Computed values

film of Zr3GeO8(103) on NiAl(110)
functional: r²SCAN+rVV10
remark: an idealized interface; this method failed its lab check
inverse interfacial capacitance density in the optical limit: 0.4 m²/F
clamped-ion equivalent oxide thickness change ΔEOT: 0.1 Å